{"compound": "OH-terminated amorphous SiO₂ (4.1 OH nm⁻²)", "system": "reaction O-H* + Ru(C6H6)(chd) → O-Ru(C6H6)(chd·H)* (Ru(C6H6)(chd) = (benzene)(1,3-cyclohexadiene)ruthenium) at a full inhibitor layer of (dimethylamino)trimethylsilane (bound by SiMe3(NMe2) + H* → SiC3H9* + C2H7N; 2.8 per nm²), 1.45 nm² periodic slab model", "method": "r²SCAN+rVV10", "remark": "a spectator ligand has slipped on or left its metal; one patch of a glass that a learned potential made; the slab has a lower form", "Bader partial charge on the reacting O atom in the transition-state structure [e]": -1.44, "Bader partial charge on the reacting H atom in the transition-state structure [e]": 0.23, "Bader partial charge on the reacting Ru atom in the transition-state structure [e]": 0.67, "Bader partial charge on the reacting C atom in the transition-state structure [e]": -0.11}
{"compound": "OH-terminated amorphous HfO₂ (6.7 OH nm⁻²)", "system": "reaction O-H* + Hf(NMe2)4 → O-Hf(NMe2)3* + HNMe2 (Hf(NMe2)4 = tetrakis(dimethylamido)hafnium) at a full inhibitor layer of hexanethiol (bound by HexSH + OH* → C6H13S* + H2O; 4.2 per nm²), less one molecule per cell,, 1.19 nm² periodic slab model", "method": "r²SCAN+rVV10", "remark": "an unconfirmed saddle; one patch of a glass that a learned potential made", "Bader partial charge on the reacting O atom in the transition-state structure [e]": -1.27, "Bader partial charge on the reacting H atom in the transition-state structure [e]": 0.58, "Bader partial charge on the reacting Hf atom in the transition-state structure [e]": 2.42, "Bader partial charge on the reacting N atom in the transition-state structure [e]": -1.24}
{"compound": "α-Al₂O₃ (0001), clean surface", "system": "ligand transfer O* + NbCl5 → O-NbCl4* + Cl*, which hands Cl to a top Al atom (originally bonded to 3 O), in-plane supercell area: 1.37 nm2", "method": "r²SCAN+rVV10", "net Bader charge on the reacting O atom at the saddle point [e]": -1.59, "net Bader charge on the reacting Al atom at the saddle point [e]": 2.56, "net Bader charge on the reacting Nb atom at the saddle point [e]": 2.55, "net Bader charge on the reacting Cl atom at the saddle point [e]": -0.76}